First-principles data

| Compound | Symmetry | System | Functional | Remark | Result |
|---|---|---|---|---|---|
| gaseous AlMeF2 | - | name: difluoro(methyl)aluminium | r2SCAN-D4//ωB97X-D3(BJ) | this method's mean absolute error is over its lab check's limit | vertical ionisation energy (VIE) 11.59 eV |
| the aqueous cleavage of the Si-C bond of Si(OH)3-CH=CH2 (a cluster model of a low-k film, as made or after a plasma) by OH⁻ | - | 3 further explicit waters, etchant at 1 mol/L, associative path | ωB97M-V/SMD//B3LYP-D4 | this method missed its lab check | G(reactant complex) − G(separated reactants) at 25 °C -7.5 kJ/mol; Gibbs free energy of the first transition state (Si-O bond formation) relative to the separated reactants at 25 °C 47.7 kJ/mol; ΔG(INT) vs. separated reactants (adduct, 25 °C) 27.1 kJ/mol; Gibbs free energy of TS2 (Si–C bond cleavage with H transfer) relative to the separated reactants at 25 °C 99.2 kJ/mol; Gibbs free energy change from the separated reactants to the product complex at 25 °C -99.7 kJ/mol |
| wurtzite beryllium oxide | - | As_O | r2SCAN with HSE06 band edges | the host's gap may be too narrow; this method missed its lab check | ε(+/2+) − Ev 3.04 eV; Ec − ε(+/2+) 6.53 eV; ε(0/+) − Ev 3.82 eV; Ec − ε(0/+) 5.74 eV; ε(−/0) − Ev 4.82 eV; Ec − ε(−/0) 4.74 eV |
| InP (indium phosphide) | - | Ti_In, charge +1, no free-carrier scattering | HSE06 (partly with r2SCAN force constants) + T-matrix and Boltzmann transport | the same calculation in r2SCAN missed its lab check on dopants that give free carriers; the defect's scattering is probably a little low | κph (T = 300 K, n_def = 1 × 10¹⁷ cm⁻³) 71.5 W/(m K); phonon heat conductivity for 1 × 10¹⁸ defects per cubic centimetre at 300 K 70.0 W/(m K); phononic thermal conductivity at 300 K with 1 × 10¹⁹ defects per cubic centimetre 58.8 W/(m K); phononic thermal conductivity at 300 K with 1 × 10²⁰ defects per cubic centimeter 29.9 W/(m K); lattice thermal conductivity at 300 K for a defect concentration of 1 × 10²¹ cm⁻³ 11.9 W/(m K) |
| ZnO, layered hexagonal, buckling suppressed by constraint, Be dopant on 25% of cation sites | - | stress-free, one quasi-random Zn36Be12O48 cell | HSE06 on r2SCAN+rVV10 geometries | not checked against measurements | valence-band maximum relative to that of the wurtzite phase, aligned at the anions 0.04 eV; CBM offset from the wurtzite phase with alignment at the anions -0.02 eV |
| TiN (titanium nitride) | Fm-3m | Al_Ti | optB86b-vdW on r2SCAN geometries | not checked against measurements | E_sol(Al), μ_Al = E_bulk(Al), μ_Ti = E_bulk(Ti) 1.65 eV |
| polar o-Hf0.5Zr0.5O2 with 9.38% of the cations replaced by Ni and 4.69% of the O sites left vacant as compensation | - | stress-free, one quasi-random Zr15Hf14Ni3O61 cell | r2SCAN+rVV10 | - | mean BEC of Ni 2.15 e; mean BEC of Hf 5.16 e; mean BEC of Zr 5.30 e; mean BEC of O -2.59 e |
| gas-phase reaction GeEt4 + H2O → GeEt3(OH) + C2H6 | - | - | transition-state theory on CCSD(T)//PBE0-D3(BJ) | not checked against measurements; the barrier from the reactants' complex may be much higher | log10 of the pseudo-first-order rate coefficient (s⁻¹) at 200 °C under 100 Pa of the co-reactant -21.9; log10 of the pseudo-first-order rate coefficient (s⁻¹) at 300 °C under 100 Pa of the co-reactant -17.5; log10 of the pseudo-first-order rate coefficient (s⁻¹) at 400 °C under 100 Pa of the co-reactant -14.4 |
| gas-phase protolysis Rh(cod)Cp + CH3OH → Rh(CH3O)(cod) + CpH | - | cod: 1,5-cyclooctadiene | ωB97M-V//ωB97X-D3(BJ) | - | quantum tunnelling correction factor at 100 °C from the Eckart model for the highest transition state 1; quantum tunnelling correction factor at 200 °C from the Eckart model for the highest transition state 1; quantum tunnelling correction factor at 300 °C from the Eckart model for the highest transition state 1; quantum tunnelling correction factor at 400 °C from the Eckart model for the highest transition state 1 |
| non-crystalline In–Ga–Zn oxide with [In]:[Ga]:[Zn] = 5:1:3 | - | O atom (bonded to 3 In and 1 Zn; 3.51 Å from the defect) at interstitial H (charge -1; as a hydroxyl; nearest metals Zn at 2.4 Å, Zn at 2.5 Å, In at 2.5 Å, In at 2.9 Å and In at 3.3 Å) | r2SCAN | not checked against measurements; a learned potential made the glass; it may ionize in a larger cell; metals trap two of the electrons, and in HSE06 such forms are almost never as stable as charge +1; includes a lasting rearrangement of the glass; without the cell's charged background, about 0.2 eV higher per unit of positive charge; with the core hole its sign may differ | initial-state ΔBE(O 1s) vs. the O mean in the defect-free film 0.81 eV; initial-state O 1s core-level binding energy shift relative to the same atom in the defect-free structure 0.33 eV |
| dimer-reconstructed Si(100)-(2×1) surface with each dimer atom capped by one H | - | etch step (*Si)2(*SiH)SiH + HBr(g) → (*Si)2(*SiH)SiBr + H2(g) (HBr replacing H), 1.18 nm² cell | RPBE//r2SCAN+rVV10 | not checked against measurements | initial-state adsorption energy E_ads (negative values indicate binding) 0.14 eV; reaction energy from the separated reactants to the separated products -0.70 eV; E(adsorbed products) − E(separated reactants) -0.68 eV; product desorption energy -0.03 eV |
| clean Mo(110) surface | - | Cl atom (in Cl3Ti; bonded to Ti, and to Mo of the surface) of the adsorbed product of the step TiCl4 → TiCl3* + Cl*, coverage 0.89 per nm² | r2SCAN ΔSCF on r2SCAN+rVV10 geometries | not checked against measurements; the product may have lower forms | Cl 2p3/2 core-electron binding energy shift (ΔCEBE) relative to Cl bound to Ti in an isolated TiCl4 molecule once the adsorbate-free substrate's work function is added -2.32 eV; Cl 2p3/2 binding-energy shift excluding final-state relaxation, relative to Cl bound to Ti in gaseous TiCl4 and aligned to the vacuum level by adding the adsorbate-free work function 0.11 eV; Cl 2p3/2 final-state shift (screening part only) vs. Ti-bonded Cl in TiCl4(g), after adding the adsorbate-free surface work function -2.43 eV |
| interstitial Ca in organosilicate glass (SiCOH) where methyl groups number one-third of the Si atoms | - | mean over cells' lowest sites | r2SCAN | not checked against measurements; the glass is a bond-switching model | ε(0/2+) − Ev 3.64 eV |
| underdense amorphous InGaZnO4 of density 5.53 g/cm³ | - | In atom (bonded to 6 O; 2.64 Å from the defect) at interstitial H (charge +1; as a hydroxyl; nearest metals Zn at 2.5 Å, In at 2.6 Å, In at 2.6 Å, In at 2.7 Å and Ga at 2.9 Å) | HSE06 on r2SCAN geometries | such values missed their lab check, which had only other elements; a learned potential made the glass | ¹¹⁵In C_Q 97 MHz |
| gas-phase dissociative electron attachment e⁻ + Ga(NEt2)3 → Ga(NEt2)2 + NEt2⁻ | - | - | B2GP-PLYP-D3(BJ)//ωB97X-D3(BJ) | not checked against measurements | thermochemical reaction threshold ΔE(0 K) 2.56 eV |
| 2H-MoSe2:As (P63/mmc, [As] = 5.0×10²⁰ cm⁻³, 1.56% of Se sites) | - | bulk layered crystal, periodic array of neutral dopants, at the undoped r2SCAN+rVV10 lattice, no spin-orbit coupling | r2SCAN on r2SCAN+rVV10 geometries | the same calculation in HSE06 missed its lab check; the sampled k-points may miss some valleys | hole conductivity effective mass 1.08 m_0; unscreened Drude plasma energy 0.803 eV |
| layered hexagonal (held flat) AlN with B on 20.8% of the cation sites | - | stress-free, one quasi-random Al38B10N48 cell | PBEsol | not checked against measurements | total energy relative to the wurtzite structure 301.6 meV per formula unit |
| AlH3(N(CH3)3) adsorbed on the Ir (111) facet | - | - | rev-vdW-DF2 | this method missed its lab check on binding energies | G_ads (harmonic), 10 Pa, 200 °C -3.14 eV; G_ads (harmonic), 10 Pa, 300 °C -2.87 eV; G_ads (harmonic), 10 Pa, 400 °C -2.61 eV |
| (0001) face of ruthenium with 25% of its hcp hollows filled by oxygen in a 2×2 superstructure | - | intact adsorbed CH3, coverage 0.99 per nm² | r2SCAN on r2SCAN+rVV10 geometries | - | Φ (with adsorbate) 4.88 eV |
| TaSi2 (tantalum disilicide) | P6222 | 0.2 at.% excess Ta | RPBE + dilute-defect thermodynamics | the same calculation in r2SCAN missed its lab check on diffusion in compounds; a lower path may exist | effective Ea of diffusion by the Ta vacancy mechanism at 300 °C, basal plane, sum of formation and migration energies 8.54 eV; effective activation energy for diffusion in the basal plane via the Si antisite-vacancy pair at 300 °C (formation + migration) 13.56 eV; effective activation energy for divacancy-mediated diffusion in the basal plane at 300 °C (formation + migration) 7.16 eV; in-plane (basal) effective diffusion activation energy for interstitial Ta at 300 °C, sum of formation and migration energies 5.52 eV |
| surface step Al(CH3)3Cl* + Rh(CO)2* → Al(CH3)2Cl* + Rh(CH3)(CO)2* on the Al/Rh-terminated (110) face of RhAl | - | - | r2SCAN+rVV10//rev-vdW-DF2 | this method puts whole depositions too far uphill; a pose with a barely broken bond is lower | energy change of the surface reaction, each species adsorbed on its own -0.25 eV |
| reaction Co(Me-amd)* → Co* + Me-amd* on Al/Co-terminated CoAl(110) | - | Me-amd: N,N'-dimethylacetamidinate | rev-vdW-DF2 | this method puts whole depositions too far uphill; the program warned about an electronic state | energy change of the surface reaction, each species adsorbed on its own -0.27 eV |
| gas-phase reaction V(NtBu)Cl3 → V(NtBu)Cl2 + Cl | - | - | r2SCAN-D4//PBE0-D3(BJ) | - | bond strength as the dissociation enthalpy at T = 298 K 371.6 kJ/mol |
| the reaction Ta(N(CH3)2)(NH3)* → Ta(N(CH3)2)* + NH3* on N-terminated ε-TaN(10-11) | - | - | harmonic transition-state theory on RPBE//rev-vdW-DF2 | - | log₁₀ of the forward rate constant kf (s⁻¹) at 200 °C 5.7; log₁₀ of the forward rate constant kf (s⁻¹) at 300 °C 6.9; log₁₀ of the forward rate constant kf (s⁻¹) at 400 °C 7.7; log10 of the backward rate constant in site⁻¹ s⁻¹ at 300 °C and unit coverages 2.3 |
| [B(O2)(OH)3]²⁻ anion in water | - | tetrahedral, singlet, ligand bound by 1 O; ligand, in any protonation state: peroxide | ωB97M-V/SMD//B3LYP-D4 with no outer waters | - | partial charge on B from IAO population analysis 0.89 e; IAO charge on the O2 ligand -1.42 e; IAO charge per coordinated OH group (avg.) -0.49 e; max q_IAO(H) 0.383 e |
| [CeF4(H2O)4]⁻ anion in water | - | dodecahedral, doublet | B3LYP-D4/C-PCM with 12 explicit outer waters | - | mean Ce–F bond distance 2.352 Å; average Ce–OH₂ bond length 2.742 Å; number of hydrogen bonds accepted from the solute by outer-shell water molecules 8; no. of H-bonds accepted from outer H₂O 11 |
| amorphous SiO2 with 4.1 Si-CH3 per nm² | - | reaction HfCp(NMe2)3 → Hf(C5H5)(NMe2)2* + NMe2* (opening one of the surface's Si-O bonds; HfCp(NMe2)3 = (cyclopentadienyl)tris(dimethylamido)hafnium), 1.45 nm² cell, gas at 10 Pa | transition-state theory on rev-vdW-DF2//r2SCAN+rVV10 | this method missed its lab check on sticking probabilities; an unconfirmed saddle; may include the release of crowding strain; one patch of a glass that a learned potential made; the slab may have a lower form; with estimated vibrations | Arrhenius activation energy of the reaction from the adsorbed state at 250 °C 1.22 eV; log10 of the surface reaction rate constant relative to the adsorbed state, k in s⁻¹, T = 250 °C 0.3; log10 of the backward rate constant (s⁻¹) at 250 °C 6.3; log10 of the forward turnover frequency in s⁻¹ at 250 °C, neglecting the reverse reaction -8.6 |
| amorphous HfO2 with 6.7 OH per nm² | - | dimethylbis(methylcyclopentadienyl)hafnium adsorbed on a full inhibitor layer of (dimethylamino)trimethylsilane (bound by SiMe3(NMe2) + H* → SiC3H9* + C2H7N; 2.5 per nm²), less one molecule per cell,, 1.19 nm² cell, gas at 10 Pa | transition-state theory on rev-vdW-DF2//r2SCAN+rVV10 | not checked against measurements; one patch of a glass that a learned potential made; with estimated vibrations | common logarithm of the fraction of sites occupied by the intact molecule at equilibrium at 250 °C, disregarding reactions -6.8 |
| the aqueous reaction H2O2 + GeH2(OH)(GeH3) → H2O + GeH(OH)2(GeH3) | - | undissociated molecules at 1 mol/L in pure water, no explicit solvent | LC-ωPBE-D3(BJ)/SMD//B3LYP-D4 | checked against only a few measurements | Gibbs free energy change for the reaction at 25 °C -378.9 kJ/mol |
| rutile TiO2 with 2 Ti replaced by In and 2 O by Cl in a supercell of 8 formula units | - | lowest arrangement found, stress-free, space group Imma | r2SCAN+rVV10 | not checked against measurements | average bond length at the Ti sites 1.928 Å; shortest Ti bond length 1.815 Å; ECN of Ti 4.9; maximum deviation of titanium from its ideal crystallographic position 0.49 Å; average bond length at the In sites 2.168 Å; shortest In bond length 2.124 Å |
| activated complex in the gas-phase protolytic reaction between NbF5 and CH3OH that yields Nb(CH3O)F4 and HF | - | singlet path | ωB97X-D3(BJ) | - | forming H–F bond length 1.08 Å; BO_Mayer(H–F) of the forming bond 0.59 |
| clean RuAl(110) slab | - | surface Ru atom (bonded to 6 Al and 4 Ru, and to F of the adsorbate; level with the adsorbate-free surface's top heavy atom; one of 4 alike) beside reacted NF3 (split into N (on Al and Ru) and 3 × F (on Al and Ru)), coverage 1.00 per nm² | r2SCAN on r2SCAN+rVV10 geometries | other products may be lower | net Bader charge of the ruthenium atom in the ground state -1.57 e; final-state Bader charge of Ru, including the core-hole charge -1.43 e; range of initial-state Ru 3d5/2 core-level shifts among like atoms (max − min) 0.07 eV |